Simulation summary

* La6NRh2 in P21/c, #14: r2SCAN meta-GGA maximum ρλ over the transport axes 46.1 ×10⁻¹⁶ Ω m², spin polarization of the current -4 %
* KPbRbS2 in C2/m, #12: r2SCAN+rVV10 shifted to the HSE06 gap long-wavelength refractive index 2.10, high-frequency dielectric constant 4.39, n(589 nm) 2.27, long-wavelength Δn 0.123, birefringence Δn at 589 nm 0.349, absorption threshold for vertical transitions at α = 1 μm⁻¹ 1.92 eV